TaHfWC3 [I4mm] by rev-vdW-DF2 (remark: doubtful: it includes the strain energy of another functional's geometry) => formation energy -0.53 eV/atom
HfTi3N4 [P4/mmm], -0.5% biaxial strain in the (001) plane by SevenNet-0 (machine-learned potential) => energy relative to the unstrained cell 1.161 meV/atom, mean in-plane stress, positive in tension -3.661 GPa